DFT (PBEsol) predicts that hexagonal Na8SbSe7 [P-6m2, hexagonal] (small pair separation) (remark: doubtful: the moment doesn't fit the electron count, so bands are partly filled on this k-mesh) has a net spin magnetic moment per cell of 1 μ_B and a largest local magnetic moment (spin contribution) of 0.198 μ_B.